compound	symmetry	functional	remark	highest Γ-point phonon frequency [cm⁻¹]
BaMg2V2O8	R-3	r2SCAN	without LO-TO splitting	951
In2CrVO6	R3	r2SCAN+U	without LO-TO splitting	644
Ba2CuIrO6	I4/m	r2SCAN	without LO-TO splitting	710
beta-chromium(III) phosphate	Cmcm	r2SCAN+U	without LO-TO splitting	1201
Ba3MgTiWO9	P6_3mc	r2SCAN	without LO-TO splitting	825
Cu2NiMn3O8	R-3m	r2SCAN+U	without LO-TO splitting	624
erbium orthoborate	C2/c	r2SCAN	without LO-TO splitting	1220
Sm3Au3Sb4	I-43d	r2SCAN+rVV10	without LO-TO splitting	170
KPt2Se3	R-3m	r2SCAN+rVV10	without LO-TO splitting	228
CaLaFeCrO6	Pc	r2SCAN+U	without LO-TO splitting	729
SrCoAsO6	P312	r2SCAN+U	without LO-TO splitting	718
InNF	C2/m	r2SCAN+rVV10	has imaginary modes; without LO-TO splitting	2388